Calculated properties

Si(110) with a full top-site H termination (one H per top Si atom) after adsorbing 4.8 HCl per nm², 1.25 nm^2 surface supercell by HSE06//r2SCAN+rVV10 (remark: a rebuilt layer, which a real surface needn't reach; r2SCAN+rVV10 missed its lab check on level shifts) -> ΔV_vac relative to the unmodified surface, referenced to the bulk-like potential in the slab interior 0.87 eV
AlN(10-10), with one F on each top Al and one H on each top N, after replacing 1.1 N per nm² by 3 F each, 0.93 nm^2 surface supercell by r2SCAN+rVV10 (remark: a rebuilt layer, which a real surface needn't reach) -> ΔV_vac relative to the unmodified surface, referenced to the bulk-like potential in the slab interior 0.35 eV
surface-fluorinated rutile-type SnO2(110) with initial F densities of 4.7 nm⁻² (terminal) and 4.7 nm⁻² (bridging), after HF adsorption to 4.7 nm⁻², 1.29 nm^2 surface supercell by rev-vdW-DF2//r2SCAN+rVV10 (remark: a rebuilt layer, which a real surface needn't reach; sensitive to the slab's thickness) -> ΔV_vac relative to the unmodified surface, referenced to the bulk-like potential in the slab interior -0.30 eV
HCl-adsorbed a-InGaZnO4 (7.7 HCl/nm², initially bare surface), 1.16 nm^2 surface supercell by RPBE//r2SCAN+rVV10 (remark: a rebuilt layer, which a real surface needn't reach; one patch of a glass that a learned potential made) -> ΔV_vac relative to the unmodified surface, referenced to the bulk-like potential in the slab interior 0.08 eV
initially bare β-Si3N4(10-10), after replacing 2 N by 3 O at 6.0 places per nm², 1.32 nm² cell by RPBE//r2SCAN+rVV10 (remark: the slab may be too thin) -> ΔV_vac relative to the unmodified surface, referenced to the bulk-like potential in the slab interior -0.55 eV
Si0.5Ge0.5(100)-(2×1), initially with one H on each dimer atom, in which 0.8 H per nm² have been swapped for F, 1.23 nm^2 surface supercell by rev-vdW-DF2//r2SCAN+rVV10 (remark: one random arrangement of the alloy; r2SCAN+rVV10 missed its lab check on level shifts) -> ΔV_vac relative to the unmodified surface, referenced to the bulk-like potential in the slab interior 0.17 eV
hydroxylated bixbyite In2O3 (111) slab, 3.4 bridging OH per nm², 2.3 OH per nm² replaced by Br, 1.78 nm^2 surface supercell by RPBE//r2SCAN+rVV10 -> ΔV_vac relative to the unmodified surface, referenced to the bulk-like potential in the slab interior 1.22 eV
rearranged form of fluorinated rutile TiO2(110), with terminal F and bridging F, after replacing 0.9 O per nm² by 2 F each, 1.15 nm^2 surface supercell by r2SCAN+rVV10 (remark: sensitive to the slab's thickness) -> ΔV_vac relative to the unmodified surface, referenced to the bulk-like potential in the slab interior 0.23 eV
hydroxylated monoclinic HfO2(-111) with 2.3 terminal and 2.3 bridging OH per nm², after adsorption of 1.5 HCl per nm², 1.31 nm^2 surface supercell by rev-vdW-DF2//r2SCAN+rVV10 -> ΔV_vac relative to the unmodified surface, referenced to the bulk-like potential in the slab interior 0.31 eV
initially clean MgO(100) with 8.5 adsorbed HF molecules per nm², 1.41 nm^2 surface supercell by RPBE//r2SCAN+rVV10 (remark: a rebuilt layer, which a real surface needn't reach) -> ΔV_vac relative to the unmodified surface, referenced to the bulk-like potential in the slab interior 0.04 eV
monolayer MoS2 with 5.7 H per nm² adsorbed, 1.40 nm^2 surface supercell by rev-vdW-DF2//r2SCAN+rVV10 (remark: this coverage is unstable against its neighbours, or a lower structure was missed) -> ΔV_vac relative to the unmodified surface, referenced to the bulk-like potential in the slab interior -0.35 eV
initially bare diamond(100), with symmetric dimers (2×1), after adsorbing 23.7 H per nm², 1.01 nm² cell by r2SCAN+rVV10 (remark: a rebuilt layer, which a real surface needn't reach; r2SCAN+rVV10's magnetism here may be an artefact; this method missed its lab check on level shifts) -> ΔV_vac relative to the unmodified surface, referenced to the bulk-like potential in the slab interior -2.76 eV
α-cristobalite SiO2(101) surface carrying 4.9 fluorine atoms per nm² that has then adsorbed 4.9 HF per nm², 1.63 nm^2 surface supercell by rev-vdW-DF2//r2SCAN+rVV10 (remark: a rebuilt layer, which a real surface needn't reach) -> ΔV_vac relative to the unmodified surface, referenced to the bulk-like potential in the slab interior -0.42 eV
rearranged configuration of the OH-covered amorphous Al2O3 surface after exchange of 3.6 OH groups per nm² for F, 1.11 nm^2 surface supercell by RPBE//r2SCAN+rVV10 (remark: a rebuilt layer, which a real surface needn't reach; one patch of a glass that a learned potential made) -> ΔV_vac relative to the unmodified surface, referenced to the bulk-like potential in the slab interior 1.19 eV
GaN(0001) surface with 3/4 ML NH2 and 1/4 ML NH3 atop Ga, after substitution of F for 2.9 NH2 per nm², 1.05 nm^2 surface supercell by r2SCAN+rVV10 (remark: the polar slab has an unscreened field) -> ΔV_vac relative to the unmodified surface, referenced to the bulk-like potential in the slab interior 0.47 eV
(10-10) surface of wurtzite ZnO with 3.0 HF per nm² adsorbed on the bare surface, 1.34 nm^2 surface supercell by RPBE//r2SCAN+rVV10 -> ΔV_vac relative to the unmodified surface, referenced to the bulk-like potential in the slab interior 1.13 eV